DFT results

Al₃BAs₂P₂ (Cm) / mBJ / conduction-band effective mass: 0.39 m₀
BaSeAs2O8 (C2/m) / BLYP+D3 / conduction-band effective mass: 0.74 m₀